Relaxed structures from a DFT study of the aqueous cleavage of the Si-Ge bond of Si(GeH3)(OH)2-GeH3 (a cluster model of SiGe) by HF; 4 further explicit waters

They can include metastable forms and fragments. Learned potentials proposed many of the starting structures.

The reactants' complex (1 F, 2 Ge, 17 H, 6 O and 1 Si atoms, singlet), relaxed in B3LYP-D4 in a continuum of water:
27
pbc="F F F"
O 0.681 0.694 0.898
Si 1.111 0.124 -0.609
O -0.097 -0.848 -1.215
Ge 1.435 1.986 -2.085
Ge 3.016 -1.275 -0.277
F -2.589 0.031 2.76
O -1.776 1.844 0.898
O -0.552 -1.195 2.52
O -0.865 -2.911 0.467
O -2.328 0.604 -1.519
H -0.137 1.257 0.929
H 0.029 -0.546 2.055
H 2.591 2.887 -1.6
H 0.159 2.853 -2.162
H 1.773 1.512 -3.515
H 2.667 -2.446 0.666
H 3.502 -1.858 -1.619
H 4.176 -0.474 0.348
H -0.953 -0.375 -1.422
H -2.192 1.31 1.612
H -1.972 2.77 1.104
H -0.584 -2.256 -0.216
H -0.687 -1.915 1.843
H -0.203 -3.618 0.426
H -1.709 -0.537 2.668
H -2.258 1.235 -2.251
H -2.235 1.147 -0.701

The products' complex (1 F, 2 Ge, 17 H, 6 O and 1 Si atoms, singlet), relaxed in B3LYP-D4 in a continuum of water:
27
pbc="F F F"
O 1.461 0.238 -0.983
Si 1.783 -0.879 0.157
O 0.477 -1.669 0.715
Ge 3.212 -0.071 1.885
Ge -1.103 -2.285 -2.664
F 2.628 -2.015 -0.641
O -2.656 0.856 -0.774
O -0.247 1.999 2.272
O -0.288 2.199 -0.488
O -1.613 -0.315 1.566
H 0.826 0.986 -0.81
H -1.867 -2.641 -1.378
H 3.607 -1.206 2.851
H 4.501 0.536 1.294
H 2.518 1.029 2.715
H -1.113 -0.758 -2.861
H 0.348 -2.779 -2.563
H -1.791 -2.953 -3.868
H -0.175 2.207 1.313
H -3.516 1.306 -0.761
H -2.672 0.293 -1.565
H 0.652 1.745 2.536
H -1.174 0.486 1.942
H -1.184 1.824 -0.674
H -0.214 3.007 -1.018
H -2.067 0.023 0.764
H -0.332 -1.163 1.037

An intermediate (1 F, 2 Ge, 17 H, 6 O and 1 Si atoms, singlet), relaxed in B3LYP-D4 in a continuum of water:
27
pbc="F F F"
O 0.08 -2.049 -0.55
Si 0.332 -0.396 -1.137
O 1.654 -0.165 -0.059
Ge 0.881 -0.981 -3.401
Ge -1.923 0.137 -0.485
F 0.56 1.357 -1.639
O -0.389 -2.432 2.061
O -0.408 1.756 2.571
O 1.032 -0.343 2.437
O 0.411 3.14 0.393
H 0.786 -2.676 -0.774
H 2.104 0.685 -0.189
H 1.107 -2.499 -3.623
H 2.162 -0.265 -3.901
H -0.243 -0.565 -4.383
H -2.937 -0.597 -1.402
H -2.268 -0.32 0.954
H -2.288 1.639 -0.565
H 0.438 2.543 -0.39
H -0.291 -2.354 1.068
H -1.332 -2.288 2.237
H -1.335 1.505 2.425
H 1.371 -0.282 1.473
H 0.422 -1.175 2.422
H 0.426 0.492 2.545
H -0.199 3.852 0.146
H -0.152 2.28 1.763

An intermediate (1 F, 2 Ge, 17 H, 6 O and 1 Si atoms, singlet), relaxed in B3LYP-D4 in a continuum of water:
27
pbc="F F F"
O 1.708 0.89 -0.469
Si 1.866 -0.484 0.383
O 0.434 -1.279 0.588
Ge 3.573 -1.823 -0.583
Ge -1.149 -1.862 -2.191
F 2.263 -0.11 1.916
O -2.606 0.883 -0.28
O -0.467 1.991 2.701
O -0.373 2.507 0.016
O -1.545 -0.149 1.859
H 0.938 1.505 -0.317
H -0.04 -1.562 -0.277
H 4.887 -1.028 -0.701
H 3.819 -3.071 0.285
H 3.13 -2.271 -1.987
H -2.363 -0.813 -2.338
H -0.536 -1.529 -3.625
H -2.014 -3.111 -2.674
H 0.418 1.838 3.068
H -2.537 0.253 -1.032
H -3.52 1.209 -0.285
H -0.32 2.363 1.797
H -1.112 0.689 2.296
H -1.215 2.047 -0.21
H -0.395 3.361 -0.442
H -2.069 0.212 1.065
H -0.775 -0.658 1.438
